{"formula": "Cu2CrSiS4", "sg": "I-42m", "xc": "DFT (r2SCAN)", "band gap pressure coefficient [meV/GPa]": -3.5, "calculated bandgap volume deformation potential αV [eV]": 0.29, "calculated dE_g^dir/d ln V [eV]": 0.19, "d(log moment)/d(log volume)": 0.22, "bulk modulus −V(∂P/∂V) [GPa]": 82.2}
{"formula": "K3SiSe3", "sg": "C2/m", "xc": "r2SCAN+rVV10", "band gap pressure coefficient [meV/GPa]": 112, "calculated bandgap volume deformation potential αV [eV]": -2.49, "calculated dE_g^dir/d ln V [eV]": -2.05, "bulk modulus −V(∂P/∂V) [GPa]": 22.2}
{"formula": "Sr4SeS3", "sg": "P4/mmm", "xc": "r2SCAN+rVV10", "band gap pressure coefficient [meV/GPa]": -43.6, "calculated bandgap volume deformation potential αV [eV]": 2.27, "calculated dE_g^dir/d ln V [eV]": 2.27, "bulk modulus −V(∂P/∂V) [GPa]": 52.1}
{"formula": "BaCoCr2O8", "sg": "C2/m", "xc": "r2SCAN+U", "band gap pressure coefficient [meV/GPa]": -41.8, "calculated bandgap volume deformation potential αV [eV]": 2.74, "calculated dE_g^dir/d ln V [eV]": 2.07, "d(log moment)/d(log volume)": -0.08, "bulk modulus −V(∂P/∂V) [GPa]": 65.7}
{"formula": "Ag2HgSiS4", "sg": "Pmn2_1", "xc": "DFT (r2SCAN)", "band gap pressure coefficient [meV/GPa]": 33.3, "calculated bandgap volume deformation potential αV [eV]": -1.99, "calculated dE_g^dir/d ln V [eV]": -1.99, "bulk modulus −V(∂P/∂V) [GPa]": 59.8}
{"formula": "beta-sodium disulfide", "xc": "DFT (r2SCAN)", "band gap pressure coefficient [meV/GPa]": 25.3, "calculated bandgap volume deformation potential αV [eV]": -0.71, "calculated dE_g^dir/d ln V [eV]": -0.71, "bulk modulus −V(∂P/∂V) [GPa]": 27.8}
{"formula": "In2F3", "sg": "C2/m", "xc": "DFT (r2SCAN)", "band gap pressure coefficient [meV/GPa]": -120, "calculated bandgap volume deformation potential αV [eV]": 4.19, "calculated dE_g^dir/d ln V [eV]": 1.11, "bulk modulus −V(∂P/∂V) [GPa]": 34.8}
{"formula": "BaIr2F12", "sg": "P-1", "xc": "r2SCAN+rVV10", "band gap pressure coefficient [meV/GPa]": -6.0, "calculated bandgap volume deformation potential αV [eV]": 0.17, "calculated dE_g^dir/d ln V [eV]": 0.14, "d(log moment)/d(log volume)": 0.06, "bulk modulus −V(∂P/∂V) [GPa]": 28.1}
{"formula": "Zn2RhF8", "sg": "C2/m", "xc": "DFT (r2SCAN)", "band gap pressure coefficient [meV/GPa]": -15.1, "calculated bandgap volume deformation potential αV [eV]": 1.16, "calculated dE_g^dir/d ln V [eV]": 1.16, "d(log moment)/d(log volume)": 0.09, "bulk modulus −V(∂P/∂V) [GPa]": 77.1}
{"formula": "Sr4N2S", "sg": "Cmcm", "xc": "DFT (r2SCAN)", "band gap pressure coefficient [meV/GPa]": 25.0, "calculated bandgap volume deformation potential αV [eV]": -1.41, "calculated dE_g^dir/d ln V [eV]": -1.96, "bulk modulus −V(∂P/∂V) [GPa]": 56.4}
{"formula": "half-Heusler YNiBi", "sg": "F-43m", "xc": "DFT (r2SCAN)", "band gap pressure coefficient [meV/GPa]": 3.8, "calculated bandgap volume deformation potential αV [eV]": -0.33, "calculated dE_g^dir/d ln V [eV]": -8.27, "bulk modulus −V(∂P/∂V) [GPa]": 87.6}
{"formula": "IrSbAs", "sg": "P2_1/c", "xc": "DFT (r2SCAN)", "band gap pressure coefficient [meV/GPa]": 23.6, "calculated bandgap volume deformation potential αV [eV]": -3.51, "calculated dE_g^dir/d ln V [eV]": -3.76, "bulk modulus −V(∂P/∂V) [GPa]": 149}
{"formula": "CaCu3O4", "sg": "Cmmm", "xc": "DFT (r2SCAN)", "band gap pressure coefficient [meV/GPa]": 3.9, "calculated bandgap volume deformation potential αV [eV]": -0.32, "calculated dE_g^dir/d ln V [eV]": -0.15, "d(log moment)/d(log volume)": 0.15, "bulk modulus −V(∂P/∂V) [GPa]": 81.2}
{"formula": "C24H34N2O2Si2", "sg": "P-1", "xc": "r2SCAN+rVV10", "band gap pressure coefficient [meV/GPa]": -71.7, "calculated bandgap volume deformation potential αV [eV]": 0.79, "calculated dE_g^dir/d ln V [eV]": 0.79, "bulk modulus −V(∂P/∂V) [GPa]": 11.0}
{"formula": "Ba2MgF6", "sg": "P-3m1", "xc": "DFT (r2SCAN)", "band gap pressure coefficient [meV/GPa]": 36.2, "calculated bandgap volume deformation potential αV [eV]": -2.87, "calculated dE_g^dir/d ln V [eV]": -3.84, "bulk modulus −V(∂P/∂V) [GPa]": 79.5}
{"formula": "MgMn3O7", "sg": "R-3", "xc": "r2SCAN+U", "band gap pressure coefficient [meV/GPa]": 14.5, "calculated bandgap volume deformation potential αV [eV]": -1.34, "calculated dE_g^dir/d ln V [eV]": -1.86, "d(log moment)/d(log volume)": 0.23, "bulk modulus −V(∂P/∂V) [GPa]": 92.2}
{"formula": "CrMo2Se2S4", "sg": "R3m", "xc": "r2SCAN+rVV10", "band gap pressure coefficient [meV/GPa]": -42.2, "calculated bandgap volume deformation potential αV [eV]": 1.58, "calculated dE_g^dir/d ln V [eV]": -0.73, "d(log moment)/d(log volume)": 0.66, "bulk modulus −V(∂P/∂V) [GPa]": 37.4}
{"formula": "NH4BAsO4F", "sg": "Cc", "xc": "r2SCAN+rVV10", "band gap pressure coefficient [meV/GPa]": 60.7, "calculated bandgap volume deformation potential αV [eV]": -2.38, "calculated dE_g^dir/d ln V [eV]": -2.38, "bulk modulus −V(∂P/∂V) [GPa]": 39.2}
{"formula": "BeZnSn2As4", "sg": "I-4", "xc": "DFT (r2SCAN)", "band gap pressure coefficient [meV/GPa]": 64.9, "calculated bandgap volume deformation potential αV [eV]": -4.23, "calculated dE_g^dir/d ln V [eV]": -4.23, "bulk modulus −V(∂P/∂V) [GPa]": 65.2}
{"formula": "quadruple perovskite GdCu3Fe4O12", "xc": "r2SCAN+U", "band gap pressure coefficient [meV/GPa]": -6.6, "calculated bandgap volume deformation potential αV [eV]": 1.40, "calculated dE_g^dir/d ln V [eV]": 1.59, "d(log moment)/d(log volume)": 0.10, "bulk modulus −V(∂P/∂V) [GPa]": 211}
{"formula": "MnGa2TeO8", "sg": "Cmmm", "xc": "r2SCAN+U", "band gap pressure coefficient [meV/GPa]": 15.8, "calculated bandgap volume deformation potential αV [eV]": -3.00, "calculated dE_g^dir/d ln V [eV]": -3.14, "d(log moment)/d(log volume)": 0.45, "bulk modulus −V(∂P/∂V) [GPa]": 190}
{"formula": "CdGaSbSe", "sg": "R3m", "xc": "r2SCAN+rVV10", "band gap pressure coefficient [meV/GPa]": 78.3, "calculated bandgap volume deformation potential αV [eV]": -4.26, "calculated dE_g^dir/d ln V [eV]": -4.26, "bulk modulus −V(∂P/∂V) [GPa]": 54.4}
{"formula": "Nb2RuPdSn2", "sg": "I-42d", "xc": "DFT (r2SCAN)", "band gap pressure coefficient [meV/GPa]": 1.9, "calculated bandgap volume deformation potential αV [eV]": -0.30, "calculated dE_g^dir/d ln V [eV]": 0.18, "bulk modulus −V(∂P/∂V) [GPa]": 161}
{"formula": "CuMg3O4", "sg": "Cmmm", "xc": "DFT (r2SCAN)", "band gap pressure coefficient [meV/GPa]": -4.4, "calculated bandgap volume deformation potential αV [eV]": 0.72, "calculated dE_g^dir/d ln V [eV]": 1.18, "d(log moment)/d(log volume)": 0.02, "bulk modulus −V(∂P/∂V) [GPa]": 166}